Simulation summary

GGA-PBEsol run on Mg₃Cd₂Zn₃Se₈ (No. 35) finished: reciprocal of the direction-averaged inverse hole effective mass = 0.320 m₀
AM05 run on BaSr₂Ti₃O₉ (No. 164) finished: reciprocal of the direction-averaged inverse hole effective mass = 1.109 m₀
vdW-DF-cx run on Ga₃NSe₃ (No. 189) finished: reciprocal of the direction-averaged inverse hole effective mass = 1.644 m₀
GGA-PBEsol run on B2Nb2SO7 (Cm), -3% biaxial strain in the (010) plane finished: reciprocal of the direction-averaged inverse hole effective mass = 1.286 m₀, strain-induced change in total energy = 28.92 meV atom⁻¹, mean in-plane stress σ_∥ (positive = tensile) = -15.94 GPa
GGA-PBEsol run on K₂TaNbO₆ (No. 38) (remark: doubtful) finished: reciprocal of the direction-averaged inverse hole effective mass = 1.501 m₀
PBE+D3(BJ) run on SbTaCl₈ (No. 65), at 1.5 GPa finished: reciprocal of the direction-averaged inverse hole effective mass = 0.792 m₀
mBJ run on YInTaNbO8 (P2) finished: reciprocal of the direction-averaged inverse hole effective mass = 2.357 m₀
GFN1-xTB (tight binding) run on 15R-SiC (No. 160), -1.2% biaxial strain parallel to (0001) finished: reciprocal of the direction-averaged inverse hole effective mass = 1.019 m₀, strain-induced change in total energy = 5.102 meV atom⁻¹, mean in-plane stress σ_∥ (positive = tensile) = -6.143 GPa; vs expt.: unstrained SiC (α, hexagonal, P63mc): hole mass 1 m_e
PBE+D3(BJ) run on W₄S₇Se (No. 6), uniaxial [010] strain of +1%, laterally clamped finished: reciprocal of the direction-averaged inverse hole effective mass = 0.644 m₀, strain-induced change in total energy = 1.191 meV atom⁻¹, σ_uniaxial (tensile > 0) = 2.370 GPa
PBE+D3 run on P-AuBr, (001) biaxial strain, ε_∥ = +2.4%, ε_⊥ = 0 finished: reciprocal of the direction-averaged inverse hole effective mass = 0.748 m₀, strain-induced change in total energy = 6.654 meV atom⁻¹, mean in-plane stress σ_∥ (positive = tensile) = 1.518 GPa
LDA run on InScO₃ (No. 161), at 15 GPa (remark: doubtful) finished: reciprocal of the direction-averaged inverse hole effective mass = 1.860 m₀
optB88-vdW run on ScInSi₂O₇ (No. 5), at 6 GPa finished: reciprocal of the direction-averaged inverse hole effective mass = 2.181 m₀